Computed values

[DFT-r2SCAN] La3Mn2N5 (Immm), (010) surface, 7.5 Å film (remark: not the ground state): electron work function = 3.0 eV